DFT results

Crystal	Theory	Longest Al-Cl bond length within the adsorbate [Å]
Al(CH2CHCH2)Cl2 on Al/Rh-terminated RhAl(110)	rev-vdW-DF2	2.29